[mTASK] TlPdF3 (space group #221), neutral missing Tl atom (VTl), calculated in a cell of 40 atoms: N(E) within ~0.4 eV of EF = 0.243 states/eV per atom
[MS-B86bl] AgInBi (space group #216), neutral missing Bi atom (VBi), calculated in a cell of 24 atoms: N(E) within ~0.4 eV of EF = 0.463 states/eV per atom
[r2SCAN] Pd3Sb2 (space group #72): N(E) within ~0.4 eV of EF = 0.371 states/eV per atom
[PBEsol] Hf8Al2C3N3 (space group #164), neutral missing N atom (VN) (site 1 of 2), calculated in a cell of 48 atoms: N(E) within ~0.4 eV of EF = 0.297 states/eV per atom
[HSE06] CrRu5 (space group #8), neutral Cr-on-Ru antisite (CrRu) (site 1 of 5), calculated in a cell of 36 atoms: N(E) within ~0.4 eV of EF = 0.720 states/eV per atom
[r2SCAN] LiYbW2O8 (space group P2/c), N substituting for O (site 1 of 4), 1 in 32: N(E) within ~0.4 eV of EF = 0.114 states/eV per atom
[r²SCAN+SOC] Y2CuZnAs2O2 (space group #115), Al replacing Zn (AlZn), 1 out of 4: N(E) within ~0.4 eV of EF = 0.178 states/eV per atom
[PBEsol] RuIr6Ga (space group #123), Co replacing Ru (CoRu), 1 out of 4: N(E) within ~0.4 eV of EF = 0.787 states/eV per atom, spin polarisation in the vicinity of the Fermi level = 2.76 %, net spin magnetisation per cell = 1.766 Bohr magnetons, largest single-site spin moment (m_max) = 1.436 Bohr magnetons